DFT results

Pt$_4$IrSc$_5$ [P4/mmm, No. 123] was studied in r2SCAN meta-GGA, where its E$_{form}$ equals -1.26 eV atom⁻¹.
Within r2SCAN meta-GGA, LaAl3 [P63/mmc] is found to have an average partial charge on lanthanum by Bader partitioning of 1.14 e and an average partial charge on aluminum by Bader partitioning of -0.38 e.
Within r2SCAN meta-GGA, Ti3NbSn2 [Cmmm] is found to have a volume of 18.4 Å³ per atom.
Within r²SCAN+rVV10, Rb2Sn3Cl8 [C2/m] is found to have a per-atom electron population of the occupied Rb(4p) states of 6.0, an occupied Rb 4p band center relative to the valence band maximum of -9.77 eV, a per-atom electron population of the occupied Sn(5s) states of 1.9, an occupied Sn 5s band center relative to the valence band maximum of -4.53 eV, a per-atom electron population of the occupied Sn(5p) states of 1.4 and a per-atom electron population of the occupied Cl(3p) states of 5.5.
Within r2SCAN meta-GGA, GeSb$_4$Te$_6$S [P$\bar{3}$m1, No. 164] is found to have a r2SCAN band gap without spin-orbit coupling of 0.30 eV.
ordered In$_{0.125}$Ga$_{0.875}$Sb [F$\bar{4}$3m, No. 216] was studied in r²SCAN+rVV10, where its per-atom electron population of the occupied Sb(5s) states equals 1.4, its occupied Sb 5s band center relative to the valence band maximum equals -9.67 eV, its per-atom electron population of the occupied Sb(5p) states equals 3.4 and its occupied Sb 5p band center relative to the valence band maximum equals -3.00 eV.
Within r2SCAN meta-GGA, Sn$_4$Mg [P2$_1$/c, No. 14] is found to have a volume of 28.6 Å³ per atom.
CuZr$_2$Sb [P2$_1$/m, No. 11] was studied in r2SCAN meta-GGA, where its volume equals 20.2 Å³ per atom.